Rb2MnF5 [P4/mmm] by r2SCAN+U -> density of states effective mass for electrons 23 m_e, effective DOS N_c (T = 300 K) 2.8e+21 cm⁻³, gap to the next-higher conduction band in the same spin channel 1.89 eV, hole effective mass 3.0 m_e, density of states effective mass of holes 12 m_e, 300 K effective density of valence-band states N_V 1.1e+21 cm⁻³
NaCuAlF6 [P-31c] by r2SCAN meta-GGA -> density of states effective mass for electrons 17 m_e, effective DOS N_c (T = 300 K) 1.7e+21 cm⁻³, gap to the next-higher conduction band in the same spin channel 0.00 eV, energy offset to the CBM of the other spin channel 3.81 eV, hole effective mass 31 m_e, density of states effective mass of holes 17 m_e
KAg2SbBr6 [R3] by r2SCAN+rVV10 -> density of states effective mass for electrons 1.3 m_e, effective DOS N_c (T = 300 K) 3.5e+19 cm⁻³, energy distance from the lowest conduction band to the next 0.34 eV, hole effective mass 1.3 m_e, density of states effective mass of holes 5.0 m_e, 300 K effective density of valence-band states N_V 2.8e+20 cm⁻³
Rb6Br2Cl3F [C2/m] by r2SCAN+rVV10 -> density of states effective mass for electrons 0.43 m_e, effective DOS N_c (T = 300 K) 7.2e+18 cm⁻³, energy distance from the lowest conduction band to the next 1.25 eV, hole effective mass 4.2 m_e, density of states effective mass of holes 4.8 m_e, 300 K effective density of valence-band states N_V 2.7e+20 cm⁻³
MnSe3O9 [Cc] by r2SCAN+U -> density of states effective mass for electrons 8.3 m_e, effective DOS N_c (T = 300 K) 6e+20 cm⁻³, gap to the next-higher conduction band in the same spin channel 0.01 eV, hole effective mass 39 m_e, density of states effective mass of holes 11 m_e, 300 K effective density of valence-band states N_V 9.4e+20 cm⁻³
Sr2NiTeO6 [Fm-3m] by r2SCAN+U -> density of states effective mass for electrons 0.33 m_e, effective DOS N_c (T = 300 K) 4.7e+18 cm⁻³, gap to the next-higher conduction band in the same spin channel 0.80 eV, hole effective mass 1.1 m_e, density of states effective mass of holes 2.4 m_e, 300 K effective density of valence-band states N_V 9.5e+19 cm⁻³
NaSrGaP2 [C2/m] by r2SCAN+rVV10 -> density of states effective mass for electrons 0.19 m_e, effective DOS N_c (T = 300 K) 2e+18 cm⁻³, energy distance from the lowest conduction band to the next 0.42 eV, hole effective mass 0.52 m_e, density of states effective mass of holes 1.7 m_e, 300 K effective density of valence-band states N_V 5.6e+19 cm⁻³
BaSrV4N8 [P-31m] by r2SCAN meta-GGA -> density of states effective mass for electrons 14 m_e, effective DOS N_c (T = 300 K) 1.3e+21 cm⁻³, energy distance from the lowest conduction band to the next 0.16 eV, hole effective mass 2.1 m_e, density of states effective mass of holes 5.7 m_e, 300 K effective density of valence-band states N_V 3.4e+20 cm⁻³